Computed values

Formula & Symmetry & System & Theory & Remark & Surface formation energy [J m-2] \\
\hline
ScAsS & Pnma & (001) surface & r2SCAN meta-GGA & - & 0.5 \\
As$_{2}$TeS$_{2}$ & No. 36 & (001)-oriented surface & r²SCAN+rVV10 & may be polar & 0.3 \\
UOs$_{3}$B & No. 221 & (211)-oriented surface & DFT (PBEsol) & - & 2.5 \\
Na$_{2}$S$_{5}$ & No. 62 & (010)-oriented surface, another termination & r2SCAN meta-GGA & - & 0.3 \\
ScNi$_{3}$B & No. 221 & (100)-oriented surface, NM calculation & r2SCAN meta-GGA & perhaps lowered by a distortion & 1.9 \\
CoBe$_{2}$Si & No. 225 & (100)-oriented surface, NM calculation & r2SCAN meta-GGA & perhaps lowered by a distortion & 0.9 \\
B$_{2}$S & No. 141 & (103)-oriented surface & r2SCAN meta-GGA & - & 1.6 \\
Ti5FeSb3 & P63/mcm & (11-20) surface & r2SCAN meta-GGA & - & 1.3 \\
Fe$_{4}$SiAs$_{3}$ & No. 194 & (11$\bar{2}$0)-oriented surface & r2SCAN meta-GGA & - & 1.0 \\
SnGe & No. 11 & (011)-oriented surface & r2SCAN meta-GGA & - & 0.8 \\
DyMo2Fe10 & Immm & (103) surface & r2SCAN meta-GGA & - & 2.4 \\
Co2MnSi & Cmcm & (110) surface & r2SCAN meta-GGA & - & 2.4 \\
Te$_{2}$O$_{4}$I & No. 2 & (10$\bar{2}$)-oriented surface & r²SCAN+rVV10 & - & 0.3 \\
La4CuO7 & C2/m & (20-3) surface & r2SCAN meta-GGA & - & 0.9 \\
B3AsP2 & Imm2 & (001) surface & r²SCAN+rVV10 & may be polar & 2.2 \\
Ti$_{4}$Mn$_{2}$InAl & No. 115 & (001)-oriented surface & r2SCAN meta-GGA & - & 1.8 \\